formula	case	functional	remark	result
V_O with added N near the a-HfO₂/a-SiO₂ interface	2.7 Å into the amorphous HfO2 from interface 1	r2SCAN meta-GGA	one site in one model; the same calculation in HSE06 missed its lab check	Fermi level above the amorphous HfO₂ VBM at which charge states +1 and -1 have equal formation energy 1.41 eV
H interstitial near the amorphous HfO₂/amorphous Al₂O₃ interface	5.8 Å into the amorphous HfO2 from interface 1, bonded to 1 O at charge +1, bonded to 3 Hf at charge -1	HISS	one site in one model; a metastable level in HSE06; the H stays a proton, with its electrons on the stack's own atoms; its depth differs with its charge; the same calculation in HSE06 missed its lab check	Fermi level above the amorphous HfO₂ VBM at which charge states 0 and -1 have equal formation energy 4.09 eV